Simulation summary

Compound & System & Functional & Remark & ΔE_uptake of the ligand [eV] \\
\hline
δ-ZnCl2(100) & reaction Zn* + PEt3(g) → Zn(PEt3)* at a top Zn atom (originally bonded to 4 Cl), 1.82 nm² cell & RPBE//r²SCAN+rVV10 & not checked against measurements & -0.13 \\
HfF4(100) & reaction Hf(NH2)2* + F* + NH3(g) → Hf(NH2)3* + HF(g) at a top Hf atom (originally bonded to 6 F), surface area of 1.52 nm² per cell & HSE06-D3(BJ)//r²SCAN+rVV10 & not checked against measurements & 0.82 \\
β-Si3N4(0001) with F and NH coverages of 6.0 and 6.0 nm⁻², respectively & reaction Si* + F* + iPrOH(g) → Si(OiPr)* + HF(g) at a top Si atom (originally bonded to 3 N and 1 F), surface area of 1.50 nm² per cell & RPBE//r²SCAN+rVV10 & not checked against measurements & 0.68 \\
3/4-ML F-covered GaN(0001) (ML = one F per top Ga) & reaction GaBr* + F* + SiBr4(g) → GaBr2* + SiFBr3(g) at a top Ga atom (originally bonded to 3 N and 3 F), surface area of 1.40 nm² per cell & HSE06-D3(BJ)//r²SCAN+rVV10 & not checked against measurements; a state may be metastable; the polar slab has an unscreened field & -1.23 \\
α-AlF3(01-12) at its sixfold site & reaction Al* + CO(g) → Al(CO)* at a top Al atom (originally bonded to 6 F), 1.92 nm² cell & r²SCAN+rVV10 & not checked against measurements; a state may be metastable & -0.42 \\
fluorinated α-Al2O3(0001) with 10.2 F/nm² & reaction Al(OiPr)* + F* + iPrOH(g) → Al(OiPr)2* + HF(g) at a top Al atom (originally bonded to 3 F and 3 O), reconstructed surface, 1.37 nm² cell & ωB97M-V//r²SCAN+rVV10 & not checked against measurements; the surface has many rebuilt forms, and lower ones may exist & -0.59 \\
AgCl(100) & reaction Ag* + DME(g) → Ag(DME)* (DME = 1,2-dimethoxyethane) at a top Ag atom (originally bonded to 4 Cl), 1.81 nm² cell & r²SCAN+rVV10 & not checked against measurements; the whole slab distorted, so it may not be the real surface & -0.84 \\
YF3(010) & reaction Y(OCH3)* + F* + Si(CH3)3(OCH3)(g) → Y(OCH3)2* + SiF(CH3)3(g) at a top Y atom (originally bonded to 8 F), surface area of 1.66 nm² per cell & rev-vdW-DF2//r²SCAN+rVV10 & not checked against measurements & -0.01 \\
fluorinated m-HfO2(-111) with 18.3 F/nm² & reaction Hf(C2H5)2* + F* + Zn(C2H5)2(g) → Hf(C2H5)3* + ZnF(C2H5)(g) at a top Hf atom (originally bonded to 6 F; already out on the surface, 6.3 Å from its lattice site), reconstructed surface, 1.31 nm² cell & rev-vdW-DF2//r²SCAN+rVV10 & not checked against measurements; the surface has many rebuilt forms, and lower ones may exist; the surface is metastable, as it has a lower form & 1.29 \\
bare anatase TiO2(101) & reaction Ti* + CF3COOH(g) → Ti(CF3COO)* + H* (on O) at a top Ti atom (originally bonded to 5 O), 1.55 nm² cell & ωB97M-V//r²SCAN+rVV10 & not checked against measurements & -1.50 \\
GaF3 in the amorphous phase & reaction Ga* + PMe3(g) → Ga(PMe3)* at a top Ga atom (originally bonded to 5 F), surface area of 1.39 nm² per cell & ωB97M-V//r²SCAN+rVV10 & not checked against measurements; a state may be metastable; one site of one small amorphous model & -1.79 \\
fivefold-coordinated site on FeF3(01-12) & reaction Fe* + F* + Al(CH3)3(g) → Fe(CH3)* + AlF(CH3)2(g) at a top Fe atom (originally bonded to 5 F), surface area of 1.33 nm² per cell & RPBE//r²SCAN+rVV10 & not checked against measurements; its electronic state is in doubt & -0.68 \\